Formula	System	Functional	SiH2 displacement along the outward normal at t = 139.02 fs [Å]
initially bare Si(100), with buckled dimers (p(2×2)), then modified (added HBr: 5.1 per nm²)	recoil ejection of SiH2 from the surface, kick along the outward normal to the group SiH2 as a whole, which has 2 Si-Si bonds to the surface and whose Si lies 2.05 Å below the highest atom, 1.18 nm² cell at 0 K, one trajectory after a recoil of 6.18 eV	r2SCAN molecular dynamics	3.52